Calculated properties

Task: estimate the rev-vdW-DF2//r2SCAN+rVV10 result for the removal of one surface atom as H2O(g) on restructured low-cristobalite SiO2(101) carrying NH2, after uptake of 2.5 HF nm⁻² (1.63 nm² cell) (remark: not checked against measurements; an upper bound; the surface is metastable, as it has a lower form).
Answer: ΔE_rem (minimum over sites found, any ligands supplied by the surface) 5.11 eV

Q: What does RPBE//r2SCAN+rVV10 give for the etch step *Ga + *PH2 + HBr(g) → *Ga-Br + PH3(g) (HBr turning PH2 into PH3; once the site has reacted with 2 HBr) on bare GaP(110) surface (1.25 nm² cell) (remark: not checked against measurements; a better way to the gas may need less)?
A: The energy change on desorption of the gaseous product is 0.02 eV.

Q: What does PBEsol on HSE06 geometries give for Zr on La's site next to interstitial H in hexagonal La2O3 (P-3m1) (charge +1, spin 1/2, about C1 symmetry, nucleus: La with 7 O at 2.33 to 2.87 Å and 1 H at 2.69 Å, 2.69 Å from the atom with the most spin) (remark: this charge is never the stable one)?
A: The Voronoi atomic spin population ρ is 0.041 electrons.

Q: What does PBE0-D3(BJ)/SMD//B3LYP-D4 give for the aqueous cleavage of the Si-P bond of SiF3-PH2 (a cluster model of phosphorus-doped silicon) by OH⁻ (3 further explicit waters, etchant at 1 mol/L, associative path) (remark: this method missed its lab check)?
A: The free energy of the pre-reaction complex with respect to the isolated reactants at 25 °C is 31.6 kJ mol⁻¹, the relative Gibbs energy of intermediate 1 (adduct, 25 °C, separated reactants = 0) is -66.4 kJ mol⁻¹, the Gibbs free energy of TS2 (Si–P bond cleavage) relative to the separated reactants at 25 °C is -11.4 kJ mol⁻¹, the free energy of intermediate 2, with the bond cleaved and a new group on the centre, relative to the isolated reactants at 25 °C is -33.2 kJ mol⁻¹ and the G(product complex) − G(separated reactants) at 25 °C is -137.8 kJ mol⁻¹.

Q: What does binary-encounter-Bethe (BEB) theory on G0W0 levels//ωB97X-D3(BJ) give for gaseous MoCl4(NH2) (name: amidotetrachloromolybdenum) (remark: not checked against measurements)?
A: The total electron-impact ionization cross section at the peak is 21.6 Å² and the electron energy E_max at peak ionization cross section is 70 eV.

Task: estimate the rev-vdW-DF2 result for Si-terminated NiSi2(111) with 6.9 I per nm² preadsorbed plus a further adsorbed I atom (1.15 nm² cell) (remark: this method missed its lab check on clean surfaces).
Answer: E_ad (negative = bound) -2.05 eV and ΔΔE_ads vs. clean surface (positive = weaker binding) 0.47 eV

Task: estimate the r²SCAN result for Tc substituting for Sn in rutile O2Sn (in its lowest form at each charge) (remark: the supercell may bias an open shell's anisotropy; not checked against measurements).
Answer: algebraically smallest eigenvalue of P_ij, the elastic dipole tensor, in the 0 charge state (positive if the crystal expands) -3.4 eV, second-largest principal component of the elastic dipole tensor for charge state 0 (positive if the defect expands the lattice) -3.4 eV and largest eigenvalue of the defect force-dipole tensor at charge 0 (positive when the defect expands the lattice) -3.0 eV

Q: What does r2SCAN ΔSCF on r2SCAN+rVV10 geometries give for a C atom (bonded to 3 H and C; one of 2 alike) of intact adsorbed AlMe2(OiPr) on bare Cu(111) surface (coverage 0.67 per nm²) (remark: its lab check passed, but had no case like this)?
A: The C 1s core-level binding energy (CLBE, Fermi-level reference, aligned to one measured peak) is 284.33 eV.

Q: What does DFT-LDA give for Ruddlesden-Popper Ca5Sn4O13 (stress-free, space group Cmc21, the ideal Ruddlesden-Popper cell's axes a ≤ b) (remark: the same calculation in PBEsol on the r2SCAN+rVV10 structure missed its lab check)?
A: The ε_∞,aa is 4.20, the clamped-ion permittivity along the b axis is 4.20 and the optical dielectric constant along the c axis is 4.13.

Q: What does rev-vdW-DF2 give for an ordered monolayer of the carboxylic acid C13H26O2 (R-COOH → RCOO* + H*, R = dodecyl, H* on a surface anion) on bare MgO(100) (4.55 molecules per nm², 2 per cell) (remark: this kind of calculation missed its lab check; such tilts were far too large)?
A: The average cant angle of the tails, measured from the surface normal is 36.5 deg.

Task: estimate the r²SCAN result for vacancy-assisted Ru migration in orthorhombic Si2Ti (Cmcm) (on Ti's site, paired with a vacancy of Ti, axes a < c < b) (remark: not checked against measurements).
Answer: impurity–vacancy binding energy (positive if attractive) 0.11 eV

Q: What does r²SCAN give for an O atom (bonded to 3 In and 1 Zn; 2.81 Å from the defect) at interstitial H (charge -1; as H on metal; nearest metals In at 1.9 Å, In at 2.0 Å, Zn at 2.9 Å, In at 3.1 Å and In at 3.1 Å) in amorphous indium-zinc oxide (2:1 In:Zn) (remark: not checked against measurements; a learned potential made the glass; usually not the lowest form at this charge; without the cell's charged background, about 0.2 eV higher per unit of positive charge; with the core hole its sign may differ)?
A: The initial-state ΔBE(O 1s) vs. the O mean in the defect-free film is -0.10 eV and the initial-state oxygen 1s core-electron binding energy minus that of the same atom without the defect is 0.00 eV.